Calculated properties

SbAsPCl13 in No. 36
functional: hybrid DFT (HSE06)
calculated lowest direct bandgap: 3.17 eV

ZnNiF6 in No. 148, (01-12) facet
functional: r2SCAN+rVV10
ionization potential (semilocal DFT): 10.20 eV
electron affinity at the semilocal level: 8.30 eV